First-principles data

Compound  Space group  Theory  Result
tetragonal Ca$_{5}$ZnGa$_{4}$  P4/mmm  r²SCAN  n(Zn 3d) per atom summed over filled states 10; centre of gravity of the occupied Zn 3d states with respect to the Fermi energy -7.23 eV; n(Ga 4s) per atom summed over filled states 1.6; centre of gravity of the occupied Ga 4s states with respect to the Fermi energy -5.84 eV; n(Ga 4p) per atom summed over filled states 2.7; centre of gravity of the occupied Ga 4p states with respect to the Fermi energy -1.44 eV
orthorhombic Y$_{2}$Sc$_{3}$Pd$_{4}$Si$_{6}$  Immm  r²SCAN  n(Y 4d) per atom summed over filled states 2.3; centre of gravity of the occupied Y 4d states with respect to the Fermi energy -2.93 eV; n(Sc 3d) per atom summed over filled states 1.8; centre of gravity of the occupied Sc 3d states with respect to the Fermi energy -2.02 eV; n(Pd 4d) per atom summed over filled states 9.2; centre of gravity of the occupied Pd 4d states with respect to the Fermi energy -3.83 eV
monoclinic C$_{7}$H$_{5}$ClN$_{4}$O  P2$_{1}$/c  r²SCAN+rVV10  n(N 2p) per atom summed over filled states 3.0; centroid of the occupied N 2p PDOS (E$_{VBM}$ = 0) -5.77 eV; n(Cl 3p) per atom summed over filled states 4.9; centroid of the occupied Cl 3p PDOS (E$_{VBM}$ = 0) -3.74 eV
trigonal BiGaSbO$_{6}$  P$\bar{3}$1c  r²SCAN  n(O 2p) per atom summed over filled states 5.0; centre of gravity of the occupied O 2p states with respect to the Fermi energy -3.14 eV
triclinic C$_{26}$H$_{26}$N$_{2}$O$_{3}$S  P1  r²SCAN+rVV10  n(N 2p) per atom summed over filled states 2.8; centroid of the occupied N 2p PDOS (E$_{VBM}$ = 0) -5.86 eV; n(S 3p) per atom summed over filled states 1.3; centroid of the occupied S 3p PDOS (E$_{VBM}$ = 0) -6.82 eV
hexagonal NiTa$_{3}$S$_{6}$  P6$_{3}$22  r²SCAN  n(Ni 3d) per atom summed over filled states 8.6; centre of gravity of the occupied Ni 3d states with respect to the Fermi energy -2.75 eV; n(Ta 5d) per atom summed over filled states 4.0; n(S 3p) per atom summed over filled states 4.5; centre of gravity of the occupied S 3p states with respect to the Fermi energy -4.12 eV
C9H13N4NdO9  P-1  r²SCAN+rVV10  n(N 2p) per atom summed over filled states 3.3; centroid of the occupied N 2p PDOS (E$_{VBM}$ = 0) -4.03 eV; n(H 1s) per atom summed over filled states 0.4; centroid of the occupied H 1s PDOS (E$_{VBM}$ = 0) -6.80 eV
tetragonal Ba$_{2}$YPt$_{4}$Sn$_{3}$  P$\bar{4}$m2  r²SCAN  n(Ba 5p) per atom summed over filled states 6.0; centre of gravity of the occupied Ba 5p states with respect to the Fermi energy -13.54 eV; n(Y 4d) per atom summed over filled states 2.1; centre of gravity of the occupied Y 4d states with respect to the Fermi energy -2.77 eV; n(Pt 5d) per atom summed over filled states 9.2; centre of gravity of the occupied Pt 5d states with respect to the Fermi energy -3.25 eV
La4RuIr  C2/c  r²SCAN  n(Ir 5d) per atom summed over filled states 8.0; centre of gravity of the occupied Ir 5d states with respect to the Fermi energy -2.83 eV
monoclinic Pd$_{8}$Pt$_{2}$Al  C2/m  r²SCAN  n(Pd 4d) per atom summed over filled states 9.3; centre of gravity of the occupied Pd 4d states with respect to the Fermi energy -2.72 eV; n(Pt 5d) per atom summed over filled states 9.0; centre of gravity of the occupied Pt 5d states with respect to the Fermi energy -2.96 eV; n(Al 3p) per atom summed over filled states 1.9; centre of gravity of the occupied Al 3p states with respect to the Fermi energy -3.92 eV
tetragonal CaRh$_{2}$GaGe  I4mm  r²SCAN  n(Ge 4s) per atom summed over filled states 1.4; centre of gravity of the occupied Ge 4s states with respect to the Fermi energy -9.22 eV; n(Ge 4p) per atom summed over filled states 2.9; centre of gravity of the occupied Ge 4p states with respect to the Fermi energy -3.46 eV
orthorhombic AgAu$_{5}$  Amm2  r²SCAN  n(Ag 4d) per atom summed over filled states 9.9; centre of gravity of the occupied Ag 4d states with respect to the Fermi energy -4.59 eV; n(Au 5d) per atom summed over filled states 9.8; centre of gravity of the occupied Au 5d states with respect to the Fermi energy -4.25 eV